First-principles data

At the ωB97M-V/SMD//B3LYP-D4 level, the aqueous cleavage of the Ge-O bond of Ge(GeH3)(OH)2-OGeH3 (a cluster model of germanium's native oxide) by F⁻ (3 further explicit waters, etchant at 1 mol/L, associative path) (remark: this method missed its lab check) shows a ΔE‡_elec(gas) contribution to ΔG‡ (25 °C) of -97.0 kJ/mol, a continuum solvation contribution to the Gibbs energy of activation at 25 °C of 93.8 kJ/mol, a ZPE part of the Gibbs barrier (25 °C) of 13.3 kJ/mol, a thermal enthalpy term ΔH‡_therm of the Gibbs energy of activation at 25 °C of -6.9 kJ/mol and an entropic contribution (−TΔS‡) to the Gibbs free energy of activation at 25 °C of 73.6 kJ/mol.